First-principles data

As measured, Fe2O3 (haematite, R-3c) has a mean surface energy of 1.357 J/m² (surface free energy in vacuo). PBEsol predicts that the (10-11) surface of Fe2O3 (space group R-3c) (7.8 Å film) has a specific surface energy of 1.65 J/m^2.